rev-vdW-DF2 predicts that AsOF (space group Pnma) has an energy per atom referenced to the P21 structure of 26.31 meV per atom.